DFT results

According to r2SCAN meta-GGA, NiMoSi (space group Imma, no. 74) has a V/N of 12.2 Å^3/atom.
According to DFT (PBEsol), Sc3GaSe4Te2 (space group C2) has an elastic Debye temperature θ$_{D}$ of 219.9 K.
At the AM05 level, B1 AlN ([110]–[001] shear strain: +3.6%) shows a strain energy E$_{s}$ of 10.57 meV per atom and a shear stress σ$_{s}$ of 11.32 GPa.
According to PET-OMat-S (machine-learned potential), ZrHf$_{2}$N (space group Immm, no. 71) (remark: without LO-TO splitting) has a highest phonon wavenumber at q = 0 (without LO–TO splitting) of 557 cm^-1.
At the DFT (PBEsol) level, GaGeSb (space group P$\bar{3}$m1, no. 164) shows an elastic Debye temperature θ$_{D}$ of 263.1 K.
According to r2SCAN meta-GGA, AuCu$_{2}$Y$_{2}$Ca (space group I4mm, no. 107) has a lowest zone-center optical phonon frequency (negative if imaginary) of 34.42 cm^-1.
At the optB88-vdW level, Hg$_{3}$Cd$_{2}$S$_{3}$Se$_{2}$ (space group Imm2, no. 44) (remark: doubtful: it includes the strain energy of another functional's geometry) shows a formation enthalpy of -0.39 eV per atom.
According to TM, In$_{2}$Ba$_{6}$ON (space group Fm$\bar{3}$m, no. 225) (remark: doubtful: the cell and its end members may not have kept one structure) has a mixing energy relative to Ba$_{3}$InO and Ba$_{3}$InN in the Pm$\bar{3}$m structure of -20.16 meV per atom.